Calculated properties

According to DFT (r2SCAN), SnTaSe2 (C2, No. 5) has a Sn 5s orbital occupancy per atom of 1.7, a normalized first moment of the occupied Sn 5s projected density of states about EF of -6.67 eV, a Sn 5p orbital occupancy per atom of 2.1, a normalized first moment of the occupied Sn 5p projected density of states about EF of -2.94 eV, a Ta 5d orbital occupancy per atom of 4.0 and a normalized first moment of the occupied Ta 5d projected density of states about EF of -2.99 eV.
At the r2SCAN+rVV10 level, BaTe3S6 (Cmc2_1, No. 36) shows a Ba 5p orbital occupancy per atom of 6.0, a barycentre of the filled part of the Ba 5p band referenced to the valence band edge Ev of -12.95 eV, a Te 5s orbital occupancy per atom of 1.9, a barycentre of the filled part of the Te 5s band referenced to the valence band edge Ev of -11.78 eV, a Te 5p orbital occupancy per atom of 3.3 and a S 3p orbital occupancy per atom of 4.7.
According to DFT (r2SCAN), LaNi2GeP (I4mm, No. 107) has a small-sphere absorption in water over the 400–700 nm range of 19 μm²/μm³ and a small-sphere absorption in water over the 700–1350 nm range of 7.5 μm²/μm³.
According to DFT (r2SCAN), HfNiRuZn (Pmmm, No. 47) has an atomic volume of 14.3 Å³/atom.